DFT results

DFT-r2SCAN gives TaZn3(0001) surface (space group #194) (11.1 Å film) a work function of 4.3 eV.
DFT-r2SCAN predicts that a N_i^× center in SrAgSi (space group #119) (30-atom cell) has a largest host-atom relaxation distance of 0.490 Å.
DFT-r2SCAN predicts that a Sc_Ag^× center (next to 6 Ag and 8 Sc) in Sc2Ag3 (space group #139) (25-atom cell, Sc-rich) has a formation enthalpy of 0.6 eV.
r2SCAN+rVV10 gives Hf2Mn3Ga (space group #194) a calculated bandgap of 0.0 eV.
rev-vdW-DF2 gives CdHg3O4 (space group Pm) a reciprocal of the direction-averaged inverse hole effective mass of 1.298 m0 and a median optical transition energy E_med of 4.251 eV.
TASK predicts that a freestanding sheet of CrAlSe3 (space group #11) (2 layers) has a net spin moment of 0.6 μB/atom.
DD-r2SCANH predicts that Y substituting for Ba in NaBaCoH6 (space group F-43m) (1 in 4) has a calculated energy gap between occupied and unoccupied states of 0.000 eV.
HISS gives TiTaGe (space group #139) an electronic density of states near the Fermi level (within about 0.4 eV) of 0.389 states/eV per atom.
AM05 gives MnRu2RhGa2 (space group #12) (remark: not the ground state; doubtful: it includes the strain energy of another functional's geometry) a formation energy referenced to the Cmmm phases of MnRh3Ga2 and MnRu3Ga2 of -1.892 meV atom⁻¹.
DFT-PBEsol gives a neutral Ta-on-Mo antisite in Ta7Mo (space group Pmmm) (32-atom cell) an electronic density of states near the Fermi level (within about 0.4 eV) of 1.192 states/eV per atom.
r2SCAN+rVV10 predicts that LaCo2Ga5(100) surface (space group #71) (4.0 Å film) has a work function of 3.9 eV.
DFT-r2SCAN predicts that a N_i^× center in Ba6Sr2Pd (space group #225) (36-atom cell) (remark: doubtful: the moment doesn't fit the electron count, so bands are partly filled on this k-mesh) has a calculated energy gap between occupied and unoccupied states of 0.000 eV.
DFT-PBEsol gives BaCuSn2 (space group #63) a volume of 26 A^3/atom.
PET-OMat-S (machine-learned potential) gives the (100) surface of SmRh2B2C (space group I4/mmm) (3.8 Å film) a γ_surf of 1.6 J m⁻².
r2SCAN+D3(BJ)-ATM predicts that a Ta_Ti center (site 2 of 2) in Sr2Ti3O8 (space group #12) (1 in 6) has a net magnetic moment of the simulation cell (spin only) of 1 Bohr magnetons and a largest on-site spin moment of 0.445 Bohr magnetons.
DFT-HSE06 gives TiRh2 (space group #65) (remark: doubtful: it includes the strain energy of another functional's geometry) a ΔHf of -0.9 eV/atom.
WC predicts that a Nb_W^× center (next to 1 Mo, 4 Nb, 3 Ta and 6 W) in TaNb3W3Mo (space group #160) (32-atom cell) has an electronic density of states near the Fermi level (within about 0.4 eV) of 0.766 states/eV per atom.
mBJ predicts that F substituting for O (next to 1 B and 1 P) in BaBPO5 (space group P3121) (1 in 15) has a net magnetic moment of the simulation cell (spin only) of 1 Bohr magnetons and a largest on-site spin moment of 0.388 Bohr magnetons.
DFT-r2SCAN predicts that Si substituting for C in Ti2GaC MAX phase (space group P63/mmc) (25% Si) has an electronic density of states near the Fermi level (within about 0.4 eV) of 0.510 states/eV per atom.
DFT-HSE06 gives a V_Cu^× center in RhCu (space group #129) (32-atom cell) an electronic density of states near the Fermi level (within about 0.4 eV) of 0.596 states/eV per atom.
r2SCAN+rVV10 gives LiMnCl3 (space group #148) a B0 of 37 GPa.
DFT-r2SCAN gives a thin (110)-oriented layer of Mg2Sc2MnS6 (about 10 Å thick (on the ordered crystal's own axes), with Te for the outermost S) a CBM depth below vacuum of 4.3 eV.
DFT-PBEsol predicts that SrNiCu2Ga4 (space group #166) has a B0 of 78 GPa.
DFT-r2SCAN gives a Zn_Mg^× center in MgCd2ZnSe4 (space group #6) (32-atom cell, from the pure elements) a formation enthalpy of 1.4 eV.